Simulation summary

Crystal; Space group; System; Method; Result
ZnInGaO4; R3m; interstitial Fe atom, ordered structure, charge state +3, 5 unpaired electrons; r2SCAN meta-GGA; "smallest eigenvalue of the on-site force-constant matrix of Fe 11.5 eV/Å²; on-site force constant of Fe along the intermediate principal axis 14.5 eV/Å²; on-site IFC of Fe (stiffest axis) 14.7 eV/Å²"
(Mg, Ta)-codoped w-AlN with Mg on 16.7% and Ta on 8.33% of cation sites; -; (0001) thin film under +1% biaxial strain, one quasirandom Al36Mg8Ta4N48 supercell; r²SCAN+rVV10; "mean BEC of Al perpendicular to c 2.60 e; mean transverse (Born) effective charge Z*T of Al for displacement and polarization along c 2.74 e; mean BEC of Mg perpendicular to c 1.82 e; mean transverse (Born) effective charge Z*T of Mg for displacement and polarization along c 2.04 e; mean BEC of Ta perpendicular to c 3.64 e; mean transverse (Born) effective charge Z*T of Ta for displacement and polarization along c 4.31 e"